| formula | symmetry | system | method | result |
|---|---|---|---|---|
| As₃Ga₂In₄Sb₃ | Pm, no. 6 | neutral Sb-on-As antisite (site 3 of 3), 24-site supercell | GAM | density of states within about 0.4 eV of the Fermi energy 0.064 states/eV per atom |
| AgAu₂Zn | P4/mmm, no. 123 | - | r²SCAN+D3(BJ) | ΔE_f -0.16 eV atom⁻¹ |